AM05 run on VTiNb2S6O2 (C2/m, monoclinic) (remark: doubtful: it includes the strain energy of another functional's geometry) finished: ΔH_mix relative to Nb2TiVO8 (Cmmm) and Nb2TiVS8 (Cmmm) = 105.4 meV atom⁻¹